Calculated properties

crystal & space group & theory & formation energy [eV per atom] \\
\hline
Ca5Rh9B2Bi2 & P-6m2 & DFT (r2SCAN) & -0.6 \\
BaAl2Se2S2 & Fddd & hybrid DFT (HSE06) & -1.6 \\
CePt2SiP & P4/nmm & DFT (PBE) & -1.0 \\
Co2As2O7 & P-31m & PBE+U & -1.5 \\
ZnPt(CN)2 & C2/c & DFT (r2SCAN) & 0.1 \\
Y2MgSn2 & P4/mbm & DFT (r2SCAN) & -0.7 \\
SiAs2O4 & P42/m & DFT (r2SCAN) & -1.7 \\
Hf2VN3 & P-3m1 & DFT (r2SCAN) & -1.7 \\
Mg2MnCrO6 & R3 & r2SCAN+U & -2.4 \\
Al2TeSe2 & I41md & r2SCAN+rVV10 & -0.9 \\
Pt5Cu4Sb & C2/m & DFT (r2SCAN) & -0.1 \\
K3W4O12 & P4/mmm & DFT (r2SCAN) & -2.3 \\
BaGaGeH & P3m1 & DFT (r2SCAN) & -0.6 \\
CdGeO3 & P21/c & DFT (r2SCAN) & -1.5 \\
Cd3AsSe4I & P63mc & r2SCAN+D4 & -0.6 \\
Ni6BAs2 & P-62m & DFT (r2SCAN) & -0.3 \\
K2LiCrF6 & Fm-3m & r2SCAN+U & -3.2 \\
GdMn2GeSi & I4mm & DFT (r2SCAN) & -0.6 \\
V4WO13 & Pmm2 & DFT (r2SCAN) & -2.4 \\
Au3InCl6 & R-3 & HSEsol & -0.6 \\
Na2MgGaF7 & Imma & DFT (r2SCAN) & -3.2 \\
ErW2B2 & C2/c & DFT (PBE) & -0.1 \\
CaHf2SnO6 & R-3 & DFT (PBE) & -2.9 \\
NbCoP & Pnma & DFT (r2SCAN) & -0.9 \\